Simulation summary

1. ferroelectric orthorhombic HfO2, Y substitutional on Hf, 0 charge state, S = 1/2, symmetry close to C1: PBEsol on HSE06 geometries (remark: a lower, rearranged state exists; the defect's images may have set the spin's place; the electron may be partly the host's own) sum of Hf atomic spin populations -0.03 electrons, sum of O atomic spin populations 1.03 electrons, sum of Y atomic spin populations 0.00 electrons
2. HfZrO4 (Pc), Y substitutional on Zr next to a Ta substitutional on Hf, spin-1/2 center of approximate C1 symmetry in the -1 charge state, polar o-phase, Hf and Zr ordered on alternate (001) planes: DFT-HSE06 sum of Hf atomic spin populations 0.01 electrons, sum of O atomic spin populations 0.23 electrons, sum of Ta atomic spin populations 0.69 electrons, sum of Y atomic spin populations 0.00 electrons, sum of Zr atomic spin populations 0.07 electrons
3. zircon-type HfSiO4, Ti substitutional on Hf next to a P substitutional on Si, q = 0, S = 1/2, approximately C_2v symmetry: DFT-HSE06 sum of Hf atomic spin populations 0.01 electrons, sum of O atomic spin populations 0.07 electrons, sum of P atomic spin populations 0.00 electrons, sum of Si atomic spin populations 0.00 electrons, sum of Ti atomic spin populations 0.92 electrons